A Ga atom (bonded to 4 O; 3.51 Å from the defect) at interstitial H (charge -1; as H on metal; nearest metals Zn at 1.7 Å, Ga at 1.7 Å, Zn at 2.8 Å, Zn at 2.9 Å and Ga at 3.1 Å) in amorphous mixed oxide of indium, gallium and zinc in the atomic proportions 5:1:3 was studied in HSE06 on r²SCAN geometries (remark: such values missed their lab check; a learned potential made the glass; usually not the lowest form at this charge; includes a lasting rearrangement of the glass), where its quadrupole interaction constant C_Q of the ⁷¹Ga nucleus equals -12.2 MHz.
Within LAK on r²SCAN geometries, a Ga atom (bonded to 5 O; 3.98 Å from the defect) at interstitial H (charge -1; as H on metal; nearest metals In at 1.8 Å, Ga at 1.9 Å, Ga at 2.5 Å, Ga at 2.8 Å and In at 3.8 Å) in amorphous phase of InGaZnO4 (3 K/ps quench) (remark: such values missed their lab check; a learned potential made the glass; usually not the lowest form at this charge; includes a lasting rearrangement of the glass) is found to have a quadrupole interaction constant C_Q of the ⁷¹Ga nucleus of -21.2 MHz.
A Ga atom (bonded to 4 O; 3.94 Å from the defect) at interstitial H (charge -1; as H on metal; nearest metals Ga at 1.6 Å, Ga at 1.7 Å, Ga at 2.5 Å, Ga at 2.6 Å and Ga at 3.2 Å) in amorphous Ga2O3 was studied in HSE06 on r²SCAN geometries (remark: such values missed their lab check; a learned potential made the glass; usually not the lowest form at this charge), where its quadrupole interaction constant C_Q of the ⁷¹Ga nucleus equals 18.4 MHz.
A Ga atom (bonded to 5 O; 3.93 Å from the defect) at interstitial H (charge +1; as a hydroxyl; nearest metals Zn at 2.3 Å, Zn at 2.3 Å, In at 2.6 Å, Ga at 2.8 Å and In at 3.0 Å) in amorphous mixed oxide of indium, gallium and zinc in the atomic proportions 2:1:1 was studied in r2SCAN meta-GGA (remark: such values missed their lab check; a learned potential made the glass), where its quadrupole interaction constant C_Q of the ⁷¹Ga nucleus equals 11.9 MHz and its EFG tensor asymmetry equals 0.13.
A Ga atom (bonded to 5 O; 3.78 Å from the defect) at an O vacancy holding two H (charge +2; as one H on metal and a hydroxyl; the missing O was bonded to 4 Ga; nearest metals Ga at 1.8 Å, Ga at 2.0 Å, Ga at 2.2 Å, Ga at 2.2 Å and Ga at 3.3 Å) in In-Ga-O in the amorphous phase (In:Ga at. ratio 1:2) was studied in HSE06 on r²SCAN geometries (remark: such values missed their lab check; a learned potential made the glass), where its quadrupole interaction constant C_Q of the ⁷¹Ga nucleus equals -13.7 MHz.
Within HSE06 on r²SCAN geometries, a Ga atom (bonded to 5 O at 1.84 to 2.11 Å) in amorphous mixed oxide of indium, gallium and zinc in the atomic proportions 1:3:2 (pristine, quenched model 2) (remark: such values missed their lab check; a learned potential made the glass; the sign means little, as η is near 1) is found to have a quadrupole interaction constant C_Q of the ⁷¹Ga nucleus of 18.5 MHz.
Within LAK on r²SCAN geometries, a Ga atom (neighbours O at 1.84, 1.85 and 1.87 Å; H at 1.59 Å; nearest metal Ga at 3.08 Å; 1.59 Å from the defect) at an O vacancy holding two H (charge 0; as two H on metals; the missing O was bonded to 2 In and 1 Ga; nearest metals Ga at 1.8 Å, In at 2.1 Å, In at 2.4 Å, Ga at 3.4 Å and Zn at 3.5 Å) in amorphous mixed oxide of indium, gallium and zinc in the atomic proportions 3:1:2 (remark: such values missed their lab check; a learned potential made the glass; the sign means little, as η is near 1) is found to have a quadrupole interaction constant C_Q of the ⁷¹Ga nucleus of -11.7 MHz and an EFG tensor asymmetry of 0.90.
A Ga atom (bonded to 4 O; 3.73 Å from the defect) at an O vacancy holding one H (charge -1; as H on metal; the missing O was bonded to 2 Ga and 2 Zn; nearest metals Ga at 1.5 Å, Ga at 1.6 Å, Zn at 1.9 Å, Zn at 2.4 Å and Zn at 2.9 Å) in Ga-Zn-O in the amorphous phase (Ga:Zn at. ratio 1:1) was studied in r2SCAN meta-GGA (remark: such values missed their lab check; a learned potential made the glass; metals trap two of the electrons, and in HSE06 such forms are almost never as stable as charge +1), where its quadrupole interaction constant C_Q of the ⁷¹Ga nucleus equals 22.3 MHz and its EFG tensor asymmetry equals 0.19.
Within r2SCAN meta-GGA, a Ga atom (bonded to 4 O at 1.81 to 1.88 Å) (the higher in coupling of 2 such) in In-Ga-O in the amorphous phase (In:Ga at. ratio 1:5) (pristine, quenched model 2) (remark: such values missed their lab check; a learned potential made the glass) is found to have a quadrupole interaction constant C_Q of the ⁷¹Ga nucleus of -13.0 MHz and an EFG tensor asymmetry of 0.76.
A Ga atom (bonded to 4 O; 3.37 Å from the defect) at interstitial H (charge -1; as H on metal; nearest metals Zn at 1.6 Å, Zn at 2.7 Å, Zn at 2.8 Å, Zn at 3.0 Å and Zn at 3.2 Å) in amorphous Ga-Zn oxide (Ga:Zn = 1:5) was studied in HSE06 on r²SCAN geometries (remark: such values missed their lab check; a learned potential made the glass; usually not the lowest form at this charge; includes a lasting rearrangement of the glass), where its quadrupole interaction constant C_Q of the ⁷¹Ga nucleus equals 16.2 MHz.
Within HSE06 on r²SCAN geometries, a Ga atom (with a share of the trapped electrons; neighbours O at 1.98, 2.04, 2.06 and 2.09 Å; nearest metal Zn at 2.57 Å; 1.59 Å from the defect) at an O vacancy (charge 0; the missing O was bonded to 1 In, 1 Ga and 2 Zn; nearest metals Ga at 1.6 Å, Zn at 1.7 Å, In at 2.4 Å, Zn at 2.6 Å and Zn at 3.3 Å) in amorphous In-Ga-Zn oxide (In:Ga:Zn = 1:1:4) (remark: such values missed their lab check; a learned potential made the glass) is found to have a quadrupole interaction constant C_Q of the ⁷¹Ga nucleus of 23.4 MHz and an EFG tensor asymmetry of 0.37.
A Ga atom (neighbours O at 1.80, 1.82, 1.85 and 2.01 Å; nearest metal Zn at 2.87 Å; 2.4 Å from the defect) at interstitial H (charge +1; as a hydroxyl; nearest metals Ga at 2.4 Å, In at 2.6 Å, In at 2.6 Å, Zn at 2.7 Å and Zn at 2.9 Å) in amorphous In-Ga-Zn oxide (In:Ga:Zn = 1:3:6) was studied in r2SCAN meta-GGA (remark: such values missed their lab check; a learned potential made the glass), where its quadrupole interaction constant C_Q of the ⁷¹Ga nucleus equals 29.7 MHz and its EFG tensor asymmetry equals 0.26.
Within HSE06 on r²SCAN geometries, a Ga atom (bonded to 4 O at 1.82 to 1.88 Å) (the lower in coupling of 2 such) in amorphous In-Ga oxide (In:Ga = 1:1) (defect-free, quenched sample 3) (remark: such values missed their lab check; a learned potential made the glass) is found to have a quadrupole interaction constant C_Q of the ⁷¹Ga nucleus of -9.9 MHz.
Within r²SCAN with semicore states, a Ga atom (bonded to 5 O at 1.90 to 1.97 Å) in amorphous mixed oxide of indium, gallium and zinc in the atomic proportions 2:3:1 (pristine, quenched model 1) (remark: such values missed their lab check; a learned potential made the glass) is found to have a quadrupole interaction constant C_Q of the ⁷¹Ga nucleus of -14.9 MHz.
Within HSE06 on r²SCAN geometries, a Ga atom (bonded to 4 O and 1 H; to 5 O without the defect; 2.02 Å from the defect) at an O vacancy holding one H (charge -1; as H on metal; the missing O was bonded to 1 In, 1 Ga and 2 Zn; nearest metals In at 1.7 Å, In at 2.1 Å, Zn at 2.2 Å, Ga at 2.7 Å and Zn at 3.2 Å) in amorphous In-Ga-Zn oxide (In:Ga:Zn = 1:1:2) (remark: such values missed their lab check; a learned potential made the glass; metals trap two of the electrons, and in HSE06 such forms are almost never as stable as charge +1; includes a lasting rearrangement of the glass) is found to have a quadrupole interaction constant C_Q of the ⁷¹Ga nucleus of -30.1 MHz.
A Ga atom (bonded to 5 O; to 4 O without the defect; 2.37 Å from the defect) at interstitial H (charge +1; as a hydroxyl; nearest metals Ga at 2.4 Å, In at 2.4 Å, Ga at 2.6 Å, Ga at 2.6 Å and In at 2.8 Å) in In-Ga-O in the amorphous phase (In:Ga at. ratio 2:1) was studied in LAK on r²SCAN geometries (remark: such values missed their lab check; a learned potential made the glass; includes a lasting rearrangement of the glass), where its quadrupole interaction constant C_Q of the ⁷¹Ga nucleus equals -27.4 MHz.
Within HSE06 on r²SCAN geometries, a Ga atom (bonded to 5 O; 2.46 Å from the defect) at interstitial H (charge -1; as a hydroxyl; nearest metals Ga at 2.5 Å, In at 2.6 Å, In at 2.7 Å, Ga at 2.8 Å and In at 3.1 Å) in amorphous mixed oxide of indium, gallium and zinc in the atomic proportions 4:1:1 (remark: such values missed their lab check; a learned potential made the glass; metals trap two of the electrons, and in HSE06 such forms are almost never as stable as charge +1; includes a lasting rearrangement of the glass; the sign means little, as η is near 1) is found to have a quadrupole interaction constant C_Q of the ⁷¹Ga nucleus of 10.0 MHz.
Within LAK on r²SCAN geometries, a Ga atom (bonded to 5 O; 3.81 Å from the defect) at an O vacancy holding one H (charge -1; as H on metal; the missing O was bonded to 2 Ga and 1 Zn; nearest metals Ga at 1.2 Å, Ga at 1.8 Å, Zn at 2.5 Å, Ga at 3.3 Å and Ga at 3.3 Å) in Ga-Zn-O in the amorphous phase (Ga:Zn at. ratio 5:1) (remark: such values missed their lab check; a learned potential made the glass; metals trap two of the electrons, and in HSE06 such forms are almost never as stable as charge +1) is found to have a quadrupole interaction constant C_Q of the ⁷¹Ga nucleus of -17.7 MHz.
Within r2SCAN meta-GGA, a Ga atom (bonded to 4 O; 3.56 Å from the defect) at interstitial H (charge -1; as a hydroxyl; nearest metals Ga at 2.5 Å, Ga at 2.6 Å, Ga at 2.9 Å, Ga at 3.0 Å and Zn at 3.2 Å) in amorphous mixed oxide of indium, gallium and zinc in the atomic proportions 1:2:1 (remark: such values missed their lab check; a learned potential made the glass; metals trap two of the electrons, and in HSE06 such forms are almost never as stable as charge +1) is found to have a quadrupole interaction constant C_Q of the ⁷¹Ga nucleus of 14.3 MHz and an EFG tensor asymmetry of 0.56.
A Ga atom (with a share of the trapped electrons; neighbours O at 1.90, 1.95 and 1.95 Å; nearest metal Ga at 2.50 Å; 1.09 Å from the defect) at an O vacancy holding one H (charge -1; as H on metal; the missing O was bonded to 2 Ga and 2 Zn; nearest metals Ga at 1.1 Å, Ga at 1.7 Å, Zn at 2.5 Å, Ga at 3.2 Å and Zn at 3.4 Å) in Ga-Zn-O in the amorphous phase (Ga:Zn at. ratio 2:1) was studied in r2SCAN meta-GGA (remark: such values missed their lab check; a learned potential made the glass; metals trap two of the electrons, and in HSE06 such forms are almost never as stable as charge +1; includes a lasting rearrangement of the glass), where its quadrupole interaction constant C_Q of the ⁷¹Ga nucleus equals -25.9 MHz and its EFG tensor asymmetry equals 0.63.
Within r2SCAN meta-GGA, a Ga atom (bonded to 4 O at 1.87 to 1.90 Å) in amorphous mixed oxide of indium, gallium and zinc in the atomic proportions 2:2:1 (pristine, quenched model 2) (remark: such values missed their lab check; a learned potential made the glass) is found to have a quadrupole interaction constant C_Q of the ⁷¹Ga nucleus of -16.5 MHz and an EFG tensor asymmetry of 0.33.
A Ga atom (with a share of the trapped electrons; neighbours O at 1.91, 1.98, 2.05 and 2.27 Å; nearest metal Ga at 2.56 Å; 1.57 Å from the defect) at an O vacancy (charge 0; the missing O was bonded to 2 Ga and 1 Zn; nearest metals Ga at 1.6 Å, Ga at 1.6 Å, Zn at 2.9 Å, Zn at 3.4 Å and Zn at 3.4 Å) in amorphous Ga-Zn oxide (Ga:Zn = 1:2) was studied in HSE06 on r²SCAN geometries (remark: such values missed their lab check; a learned potential made the glass; includes a lasting rearrangement of the glass), where its quadrupole interaction constant C_Q of the ⁷¹Ga nucleus equals -22.4 MHz and its EFG tensor asymmetry equals 0.75.
Within LAK on r²SCAN geometries, a Ga atom (bonded to 4 O; 3.79 Å from the defect) at interstitial H (charge +1; as a hydroxyl; nearest metals In at 2.6 Å, In at 2.6 Å, In at 2.7 Å, In at 2.8 Å and Zn at 3.5 Å) in amorphous mixed oxide of indium, gallium and zinc in the atomic proportions 5:1:6 (remark: such values missed their lab check; a learned potential made the glass; includes a lasting rearrangement of the glass) is found to have a quadrupole interaction constant C_Q of the ⁷¹Ga nucleus of 12.5 MHz.